| compound | symmetry | case | experiment | functional | result |
|---|---|---|---|---|---|
| alpha-cesium chloride | - | (111) in-plane biaxial strain of +1%, no out-of-plane cell relaxation | unstrained CsCl (Pm-3m): electronic permittivity = 2.6 (table mostly at 300 K); unstrained CsCl (cubic, Pm-3m): refractive index = 1.6418 (at 589 nm, 298 K) | DFT (PBEsol) | frequency of the lowest Γ-point optical mode (negative values denote imaginary frequencies) 85.11 cm⁻¹; orientationally averaged electronic relative permittivity ε_r,∞ 2.945; long-wavelength refractive index n_∞ averaged over polarisation directions 1.716; birefringence Δn (n_e − n_o) 0.003 |
| AuGe2SbTe5 | No. 156 | ε_biax = +2% in the (0001) plane | - | rev-vdW-DF2 | near-Fermi-level density of states (DOS, window half-width ≈ 0.2 eV) 0.608 states/eV per atom; E_strain 4.782 meV/atom |